Computed values

When gaseous CHFClBr (name: bromochlorofluoromethane) is calculated with ωB97X-D3(BJ), the C–H interatomic distance is 1.086 Å, the C–F interatomic distance is 1.349 Å, the C–Cl interatomic distance is 1.754 Å, the C–Br interatomic distance is 1.924 Å, the θ(Br–C–Cl) is 111 degrees and the θ(Br–C–F) is 109 degrees.
We ran ωB97X-D3(BJ) on the reactant complex of the gas-phase abstraction Ru(PhEt)(chd) + H → Ru(cyclo[C(CH2CH2)CHCHCHCHCH])(chd) + H2 (doublet; PhEt: ethylbenzene, chd: 1,3-cyclohexadiene) and found that its C–H separation for the bond that undergoes scission in the reaction is 1.10 Å, its MBO(C–H) for the bond broken during the reaction is 0.97, its H–H distance (bond formed in the reaction) is 4.12 Å and its bond order (Mayer) of the H-H bond created by the reaction is 0.00.
We ran ωB97X-D3(BJ) on the reactant complex of the gas-phase abstraction Ni(dmap)2 + H → Ni(CH3N(CH3)CH2CH(CH2)O)(dmap) + H2 (doublet; dmap: 1-dimethylamino-2-propoxide) and found that its C–H separation for the bond that undergoes scission in the reaction is 1.10 Å, its MBO(C–H) for the bond broken during the reaction is 0.95, its H–H distance (bond formed in the reaction) is 2.31 Å and its bond order (Mayer) of the H-H bond created by the reaction is 0.00.
When gaseous SiI3CH3 is calculated with PBE0-D3(BJ), the d(C-H) is 1.09 Å, the d(Si-C) is 1.85 Å and the d(Si-I) is 2.44 Å.
When the gas-phase abstraction Ni(acac)2 + H → Ni(CH3C(O)CHC(CH2)O)(acac) + H2 (acac: acetylacetonate) is calculated with ωB97X-D3(BJ) (remark: a ground state's spin is unsure), the r(C–H) of the reacting bond in the first reactant is 1.10 Å, the MBO of the reacting C–H bond in reactant 1 is 0.96, the Hirshfeld charge of Ni in the first reactant is 0.42 e and the q_Hirshfeld(C) at the reaction site in the first reactant is -0.12 e.
We ran ωB97X-D3(BJ) on the gas-phase abstraction Pt(acac)2 + H → Pt(CH3C(O)CHC(CH2)O)(acac) + H2 (acac: acetylacetonate) and found that its r(C–H) of the reacting bond in the first reactant is 1.10 Å, its MBO of the reacting C–H bond in reactant 1 is 0.96, its Hirshfeld charge of Pt in the first reactant is 0.34 e and its q_Hirshfeld(C) at the reaction site in the first reactant is -0.11 e.
We ran ωB97X-D3(BJ) on the transition state of the gas-phase abstraction Ru(dmbd)(CO)3 + CH3 → Ru(CH3C(CH2)C(CH2)CH2)(CO)3 + CH4 (doublet path; dmbd: 2,3-dimethylbutadiene) and found that its d(C–H) of the breaking bond is 1.30 Å, its C-H Mayer bond order (breaking bond) is 0.55, its C-H distance (forming bond) is 1.39 Å and its forming-bond C-H Mayer BO is 0.51.
When gaseous CH2CHOH is calculated with PBE0-D3(BJ), the d(C-H) is 1.08 Å, the C-C distance is 1.33 Å, the d(C-O) is 1.35 Å and the d(O-H) is 0.96 Å.
We ran ωB97X-D3(BJ) on gaseous CHFCl2 (name: dichlorofluoromethane) and found that its C–H interatomic distance is 1.087 Å, its C–F interatomic distance is 1.350 Å, its C–Cl distance (center to ligand) is 1.758 Å, its Cl–C–Cl angle is 111 degrees, its θ(Cl–C–F) is 109 degrees and its θ(Cl–C–H) is 109 degrees.
We ran ωB97X-D3(BJ) on the gas-phase abstraction Ru(cymene)(chd) + OH → Ru(cyclo[C(C(CH3)2)CHCHC(CH3)CHCH])(chd) + H2O (chd: 1,3-cyclohexadiene, cymene: p-cymene) and found that its r(C–H) of the reacting bond in the first reactant is 1.10 Å, its MBO of the reacting C–H bond in reactant 1 is 0.92, its Hirshfeld charge of Ru in the first reactant is 0.32 e and its q_Hirshfeld(C) at the reaction site in the first reactant is -0.03 e.
We ran ωB97X-D3(BJ) on the reactant complex of the gas-phase abstraction Rh(EtCp)(chd) + H → Rh(cyclo[C(CH2CH2)CHCHCHCH])(chd) + H2 (doublet; chd: 1,3-cyclohexadiene) and found that its C–H separation for the bond that undergoes scission in the reaction is 1.10 Å, its MBO(C–H) for the bond broken during the reaction is 0.96, its H–H distance (bond formed in the reaction) is 2.85 Å and its bond order (Mayer) of the H-H bond created by the reaction is 0.00.
We ran ωB97X-D3(BJ) on the formation of Al(C2H4)(C2H5)2 and CH4 from Al(C2H5)3 and CH3 via gas-phase abstraction and found that its r(C–H) of the reacting bond in the first reactant is 1.10 Å, its MBO of the reacting C–H bond in reactant 1 is 0.96, its Hirshfeld charge of Al in the first reactant is 0.57 e and its q_Hirshfeld(C) at the reaction site in the first reactant is -0.12 e.
When the transition state of the gas-phase abstraction Ir(EtCp)(cod) + CH3 → Ir(cyclo[C(CHCH3)CHCHCHCH])(cod) + CH4 (doublet path; cod: 1,5-cyclooctadiene) is calculated with ωB97X-D3(BJ), the d(C–H) of the breaking bond is 1.29 Å, the C-H Mayer bond order (breaking bond) is 0.54, the C-H distance (forming bond) is 1.41 Å and the forming-bond C-H Mayer BO is 0.50.
When gaseous CH2BrI (name: bromoiodomethane) is calculated with ωB97X-D3(BJ), the C–H distance (center to ligand) is 1.084 Å, the C–Br interatomic distance is 1.917 Å, the C–I interatomic distance is 2.112 Å, the θ(Br–C–H) is 108 degrees, the θ(Br–C–I) is 113 degrees and the H–C–H angle is 111 degrees.
We ran ωB97X-D3(BJ) on the reactant complex of the gas-phase abstraction Cu(iPr-amd) + H → Cu(CH3CH(CH2)NC(CH3)NCH(CH3)CH3) + H2 (doublet; iPr-amd: N,N'-diisopropylacetamidinate) and found that its C–H separation for the bond that undergoes scission in the reaction is 1.10 Å, its MBO(C–H) for the bond broken during the reaction is 0.96, its H–H distance (bond formed in the reaction) is 2.82 Å and its bond order (Mayer) of the H-H bond created by the reaction is 0.00.
When gaseous SiCl3OCH3 is calculated with PBE0-D3(BJ), the d(C-H) is 1.09 Å, the d(C-O) is 1.42 Å, the d(Si-O) is 1.61 Å, the minimum Si–Cl bond length is 2.020 Å and the longest Si–Cl bond distance is 2.03 Å.